Calculations on tetragonal ZnGa₂SiAs₄ (space group I-42m) (carriers: electrons) with PBEsol, with HSE06's band energies yield an electron mobility in the basal plane, where the crystal is tetragonal, trigonal or hexagonal of 2300 cm²/(V s), a weighted electron mobility, the mobility times the density-of-states mass to the power 3/2 of 410 cm²/(V s), a momentum relaxation time of electrons of 220 fs, a size of the Seebeck coefficient with 10¹⁸ electrons per cm³, by that model of 310 μV/K and an electrons' density-of-states mass on HSE06's bands of 0.31 mₑ.